Computed values

At the PBEsol level, HfW (110) (space group Pm-3m) (14.0 Å film) shows a specific surface energy of 2.33 J/m2.